DFT results

When ThCr2Si2-type SrCo2Si2 is calculated with PBEsol, the density is 5.46 g/cm³ and the states at Fermi level is 0.38 per eV per atom. We ran r2SCAN on CsCl-type ruthenium monosilicide in Pm-3m and found that its density is 8.67 g/cm³, its energy above competing phases is 13 meV/atom, its cohesive energy is 6.12 eV/atom and its states at Fermi level is 0.12 per eV per atom. In experiments on RuSi (Pm-3m), the density is 8.5 g/cm³ (β, B2). When Co3 Sn2 Zn1 in P6/mmm is calculated with r2SCAN, the density is 8.02 g/cm³, the energy above competing phases is 109 meV/atom, the cohesive energy is 3.61 eV/atom and the states at Fermi level is 0.50 per eV per atom. When LaMg2Ru3Si3 in P4/nmm is calculated with r2SCAN, the density is 5.73 g/cm³, the energy above competing phases is 77 meV/atom, the cohesive energy is 5.09 eV/atom and the states at Fermi level is 0.39 per eV per atom.